Computed values

r2SCAN+U predicts that MnPdF$_{4}$ (space group I4$_{1}$md) has a maximum local magnetic moment of 4.24 μB, a μ$_{0M}$ of 0.00 T and an energy by which FM order is favored over the best competing order of -69 meV per magnetic atom.

GGA-PBEsol gives ScCo$_{3}$C (space group Pm$\bar{3}$m) a volume per atom of 10.6 Å³/atom.